Simulation summary

Q: What does DFT-PBEsol give for SnGe3Se2STe (Pm) (remark: doubtful: it includes the strain energy of another functional's geometry)?
A: The energy of mixing from SnGe3Se3Te and SnGe3S3Te in the Pm structure is 4.468 meV/atom.

Task: estimate the hybrid DFT (HSE06) result for SnGe3SeS2Te (Pm) (remark: doubtful: it includes the strain energy of another functional's geometry).
Answer: energy of mixing from SnGe3Se3Te and SnGe3S3Te in the Pm structure 9.298 meV/atom